Computed values

Task: estimate the DFT-r2SCAN result for the lithium barium iron nitride LiBa₂Fe₂N₃ in C2/c.
Answer: mean phonon frequency (Li) 383 cm-1, mean phonon frequency (Ba) 96 cm-1, mean phonon frequency (Fe) 233 cm-1 and mean phonon frequency (N) 416 cm-1

Task: estimate the DFT-r2SCAN result for ZnMoO4 in P2/c.
Answer: strongest Raman line 879 cm-1, strongest Raman line percent of area 39, strongest Raman line efficiency 1900 ×10⁻⁹ per cm per sr, total Raman efficiency 4900 ×10⁻⁹ per cm per sr and mean electronic permittivity 5.47

Task: estimate the DFT-r2SCAN result for the zinc chromium titanium sulfide ZnCrTiS₄ in Imma (at 600 K).
Answer: frequency below which heat is carried (50%) 51 cm-1 and frequency below which heat is carried (90%) 138 cm-1

Q: What does r2SCAN+U give for Fe(SeO₄)F in C2/c (at 300 K)?
A: The lattice thermal conductivity is 3.8 W/(m K), the isotopically pure lattice thermal conductivity is 3.8 W/(m K), the lattice thermal conductivity in 100 nm grains is 3.1 W/(m K), the lattice thermal diffusivity is 1.6 mm²/s, the isochoric heat capacity is 2.39 MJ/(m³ K) and the heat capacity weighted anharmonic linewidth percent of frequency is 2.8.

Q: What does r2SCAN+U give for Fe₃Ge₂O₈ in P2₁/c (at 600 K)?
A: The median free path (heat carriers) is 31 nm, the median speed (heat carriers) is 3.5 km/s and the median lifetime (heat carriers) is 6.7 ps.

Q: What does r2SCAN+rVV10 and r2SCAN give for BiCO₃ in R3̄m?
A: The hole Frohlich coupling is 2.81, the hole polaron binding is 105 meV, the hole polaron mass is 1.2 m_e and the mean longitudinal polar phonon is 34 meV.

Task: estimate the HSE06 with spin–orbit coupling result for n-type carriers in strontium zinc nitride SrZn₂N₂ in P3̄m1.
Answer: Seebeck coefficient at 900 K (doping 1e+18 per cm³) -410 μV/K, Seebeck coefficient at 900 K (doping 1e+19 per cm³) -221 μV/K and Seebeck coefficient at 900 K (doping 1e+20 per cm³) -80 μV/K

Q: What does DFT-r2SCAN give for the scandium palladium arsenide ScPd₅As in P4/mmm?
A: The superconducting temperature at other mu star (0.10) is 0.00 K and the superconducting temperature at other mu star (0.16) is 0.00 K.